1. Ba2GeC3H2 (R-3m): r²SCAN ΔHf -0.39 eV/atom
2. MgGa2 (Cmmm, orthorhombic): r²SCAN ΔHf -0.07 eV/atom [measured: MgGa2 (phase not stated): formation enthalpy = -34.2 kJ/mol (referred to solid Mg and solid Ga)]
3. Pd5TlSe (P4/mmm): r²SCAN+rVV10 ΔHf -0.15 eV/atom
4. HfW2N (P4/nmm, tetragonal): r²SCAN ΔHf -0.89 eV/atom
5. In3Nb2MoS6 (P-62m): rev-vdW-DF2 ΔHf -0.92 eV/atom
6. Hg3CdAs2I2 (Pmc21): r²SCAN+rVV10 ΔHf -0.24 eV/atom
7. lutetium iodide (LuI3) (P63/mmc, hexagonal): r²SCAN+D4 ΔHf -1.43 eV/atom [measured: LuI3 (R-3): formation enthalpy = -548 kJ/mol (298 K)]
8. Li2Hg2GePo5 (C2, monoclinic): HSE06 ΔHf -0.33 eV/atom
9. antimony trioxide (Sb2O3) (Pccn, orthorhombic): r²SCAN ΔHf -1.40 eV/atom [measured: formation enthalpy = -1417 kJ/mol for Sb4O6 (orthorhombic, single crystal, 298 K)]
10. CsCuSeO3 (P21/m): r²SCAN ΔHf -1.12 eV/atom
11. Mn2FeNi2 (I4/mmm, tetragonal): r²SCAN ΔHf -0.13 eV/atom
12. Zr3Te2 (I4/mmm): r²SCAN+D4 ΔHf -0.85 eV/atom
13. SrNb2WSe6 (P-6, hexagonal): r²SCAN+rVV10 ΔHf -1.18 eV/atom
14. Mg2PdIn2 (I4mm, tetragonal): r²SCAN+rVV10 ΔHf -0.33 eV/atom
15. MoSn5Se2 (P-3m1): r²SCAN+rVV10 ΔHf -0.19 eV/atom
16. IrBeP (P213): r²SCAN ΔHf -0.32 eV/atom
17. CdBeF4 (I41/a, tetragonal): r²SCAN ΔHf -3.00 eV/atom
18. β-gallium(III) selenide (Cc, monoclinic): optB86b-vdW ΔHf -0.56 eV/atom [measured: Ga2Se3 (phase not stated): formation enthalpy = -406 kJ/mol]
19. Li4SrN2 (I41/amd, tetragonal): r²SCAN ΔHf -0.53 eV/atom
20. LiSbP2Se6 (P21): r²SCAN+rVV10 ΔHf -0.37 eV/atom
21. LiAs3O4Cl2 (Cc, monoclinic): r²SCAN+rVV10 ΔHf -1.38 eV/atom
22. perovskite HoVO3: r²SCAN ΔHf -3.34 eV/atom
23. YBC (Cmcm, orthorhombic): r²SCAN ΔHf -0.55 eV/atom
24. P4O6S4 (R3c, rhombohedral): r²SCAN+rVV10 ΔHf -1.35 eV/atom
25. Zn3WN4 (P-43m, cubic): LDA ΔHf -0.47 eV/atom
26. RhCuGaAl (Cmme): r²SCAN ΔHf -0.63 eV/atom
27. ordered Hf0.5Zr0.5O2 (P-4m2, tetragonal): r²SCAN ΔHf -3.73 eV/atom
28. Ag2SbTe3 (P-3m1, trigonal): r²SCAN+rVV10 ΔHf -0.07 eV/atom
29. Re2P (Pnma, orthorhombic): r²SCAN ΔHf -0.31 eV/atom
30. langbeinite-type Cs2Mg2W3O12: r²SCAN ΔHf -2.56 eV/atom
31. YGe3 (Cmcm, orthorhombic): r²SCAN ΔHf -0.47 eV/atom
32. tin monosulfide (SnS) (Ama2, orthorhombic): r²SCAN+rVV10 ΔHf -0.50 eV/atom [measured: SnS (Pnma): formation enthalpy = -100 kJ/mol (298 K)]